Computed values

According to r2SCAN, Tm4BS3 in Cmmm (remark: 4f moments left out) has a magnetic moment of 0.0 μB per atom.